## amorphous SiO2 with 4.1 OH per nm², etch step (*O)2SiF2 + HCOOH(g) → (*O)SiF2(OCHO) + *OH (HCOOH breaking the Si-O back bond; once the site has reacted with 1 HF), at the Si that starts bonded to F at 1.57, F at 1.58, O at 1.60 and O at 1.61 Å, whose 1.61 Å bond breaks, 1.45 nm² cell
transition-state theory on HSE06-D3(BJ)//r2SCAN+rVV10 with a ωB97M-V cluster correction results
remark: r2SCAN+rVV10 missed its lab check on barriers; one patch of a glass that a learned potential made; one site of one small amorphous model; the surface is metastable, as it has a lower form
log10 reaction rate (s⁻¹ per free site, from gas, 1 Torr, 25 °C): -3.6
log10 reaction rate (s⁻¹ per free site, from gas, 1 Torr, 250 °C): -1.7
log10 reaction rate (s⁻¹ per free site, from gas, 1 Torr, 600 °C): -0.5
common logarithm of the rate coefficient in s⁻¹ for crossing the barrier from the adsorbed state at 25 °C: -2.5
common logarithm of the rate coefficient in s⁻¹ for crossing the barrier from the adsorbed state at 250 °C: 3.8
common logarithm of the rate coefficient in s⁻¹ for crossing the barrier from the adsorbed state at 600 °C: 7.1

## H-passivated Si(001)-(2×1) with nonrebonded SB step edges, reaction Si2H6(g) + H* → SiH3* + SiH4(g) (exchange with a surface group; the molecule's Si atom gives one of its own H atoms to the leaving group, and takes the surface's) at a surface Si atom at a step's edge, slab model with a 4.73 nm² lateral cell
transition-state theory on rev-vdW-DF2//r2SCAN+rVV10 results
remark: not checked against measurements
base-10 logarithm of the per-site rate (s⁻¹, per free site) of barrier crossing from the gas at 1 Torr and 400 °C: -8.0
base-10 logarithm of the per-site rate (s⁻¹, per free site) of barrier crossing from the gas at 1 Torr and 600 °C: -5.5
base-10 logarithm of the per-site rate (s⁻¹, per free site) of barrier crossing from the gas at 1 Torr and 800 °C: -3.9
base-10 logarithm of the per-site rate (s⁻¹, per free site) of barrier crossing from the gas at 1 Torr and 1000 °C: -2.8
log10 of the rate coefficient in s⁻¹ for crossing the barrier out of the adsorbed state at 400 °C: 0.0
log10 of the rate coefficient in s⁻¹ for crossing the barrier out of the adsorbed state at 600 °C: 2.7

## clean Si0.5Ge0.5(001)-2×1, reaction GeH4(g) → GeH3* + H* (dissociative adsorption) at the two atoms of one dimer (bare Si and bare Si), 2.46 nm² cell
transition-state theory on RPBE//r2SCAN+rVV10 results
remark: r2SCAN+rVV10 missed its lab check on barriers; one random arrangement of the alloy
base-10 logarithm of the per-site rate (s⁻¹, per free site) of barrier crossing from the gas at 1 Torr and 400 °C: -0.7
base-10 logarithm of the per-site rate (s⁻¹, per free site) of barrier crossing from the gas at 1 Torr and 600 °C: 0.2
base-10 logarithm of the per-site rate (s⁻¹, per free site) of barrier crossing from the gas at 1 Torr and 800 °C: 0.8
base-10 logarithm of the per-site rate (s⁻¹, per free site) of barrier crossing from the gas at 1 Torr and 1000 °C: 1.2